| crystal | case | functional | remark | co-adsorption energy of the two molecules in the initial state, with negative values meaning binding [eV] | reaction energy from separated reactants to separated products [eV] | reaction energy ΔE, separated reactants → adsorbed products (before desorption) [eV] | desorption energy E_des of both volatile products [eV] |
|---|---|---|---|---|---|---|---|
| hydroxylated α-cristobalite SiO2(101) with 4.9 single silanols per nm² | reaction O-Co(C5H5)* + H2O + H2O → O-Co(OH)* + CpH + H2O (co-reactant's ligand exchange; following O-H* + CoCp2 → O-Co(C5H5)* + CpH; the grafted Co is bonded to one O and one OH of the surface), lateral cell area of 1.63 nm² | ωB97M-V//r2SCAN+rVV10 | not checked against measurements; the reference surface isn't in its lowest form; the reference surface relaxed to a lower form | -1.47 | 0.55 | -0.19 | 0.74 |